Fm-3m Pt(110) on Pnma LaGaO3(100), fit 2; r2SCAN+rVV10 with HSE06 band edges (remark: this method failed a lab check: a barrier's change between two metals on one substrate); n-type Schottky barrier height 3.04 eV; p-type Schottky barrier height 2.47 eV
LiSi₂N₃ [P3₁]; r2SCAN; compression modulus 172 GPa